Simulation summary

S10Sn3Zr2 (space group P-3m1), neutral S on the Sn site (site 2 of 2), 45-atom simulation cell | DFT (LDA) | theoretical maximum bandgap in the neighbourhood of the Fermi energy: 0.880 eV | theoretical energy gap between occupied and unoccupied states: 0.880 eV
Cs4AuHCl2 (space group P2/m), I substituting for Cl (site 1 of 2), 1 in 8 | DFT (r2SCAN) | theoretical maximum bandgap in the neighbourhood of the Fermi energy: 2.718 eV | theoretical energy gap between occupied and unoccupied states: 2.718 eV
Ge2S3Se (space group Cm) | HSE06+D3(BJ) | theoretical maximum bandgap in the neighbourhood of the Fermi energy: 2.719 eV | theoretical energy gap between occupied and unoccupied states: 2.719 eV
Al4Ga2InN7 (space group R3m) | hybrid DFT (HSE06) | theoretical maximum bandgap in the neighbourhood of the Fermi energy: 2.506 eV | theoretical energy gap between occupied and unoccupied states: 2.506 eV
NiO2Rb3 (space group P41212), neutral vacant Rb site (12-fold site), 24-atom simulation cell | r²SCAN+rVV10 | theoretical maximum bandgap in the neighbourhood of the Fermi energy: 0.556 eV | theoretical energy gap between occupied and unoccupied states: 0.000 eV
CdHgS2 (space group I-42d), neutral interstitial Cu, 32-atom simulation cell | DFT (LDA) | theoretical maximum bandgap in the neighbourhood of the Fermi energy: 0.227 eV | theoretical energy gap between occupied and unoccupied states: 0.000 eV
Cs2TiF6 (space group Fm-3m), Sb substituting for Ti, 1 in 4 | DFT (r2SCAN) | theoretical maximum bandgap in the neighbourhood of the Fermi energy: 4.356 eV | theoretical energy gap between occupied and unoccupied states: 0.764 eV
Bi4O11V2 (space group P-1), neutral vacant O site (site 5 of 6), 34-atom simulation cell | HISS | theoretical maximum bandgap in the neighbourhood of the Fermi energy: 3.078 eV | theoretical energy gap between occupied and unoccupied states: 3.078 eV | cell spin magnetic moment: 2 μ_B | maximum local spin moment: 1.558 μ_B
Al2B10Ga3P15 (space group P1), near configuration | r²SCANh | theoretical maximum bandgap in the neighbourhood of the Fermi energy: 1.416 eV | theoretical energy gap between occupied and unoccupied states: 1.416 eV
CaGeO5Ti (space group C2/c), substitutional vanadium impurity at the Ti site, 1 out of 4 | hybrid DFT (HSE06) (remark: doubtful) | theoretical maximum bandgap in the neighbourhood of the Fermi energy: 3.289 eV
LiMoS2 (space group P-1), substitutional Cl impurity at the S site (site 3 of 4), 1 out of 24 | hybrid DFT (HSE06) | theoretical maximum bandgap in the neighbourhood of the Fermi energy: 1.069 eV | theoretical energy gap between occupied and unoccupied states: 0.000 eV
hafnon (HfO4Si), neutral vacant O site, 36-atom simulation cell | hybrid DFT (HSE06) | theoretical maximum bandgap in the neighbourhood of the Fermi energy: 4.280 eV | theoretical energy gap between occupied and unoccupied states: 4.280 eV [observed: undoped HfO4Si (amorphous): band gap 6.0 eV]